Calculated properties

crystal, symmetry, system, method, remark, formation energy [eV/atom]
orthorhombic HfZrSi₂O₈, Pmmm, -, GGA-PBE, -, -2.7
MnPS₃, -, 2D slab, GGA-PBEsol, doubtful: it includes the strain energy of another functional's geometry, -0.4